{"formula": "Cu2O2Sr", "sg": "No. 141", "case": "+3% (100) biaxial strain, out-of-plane dimension fixed", "xc": "GGA-PBEsol", "calculated VBM–CBM gap [eV]": 1.70, "experiment": "unstrained Cu2O2Sr (I41/amd): band gap = 3.3 eV (298 K)"}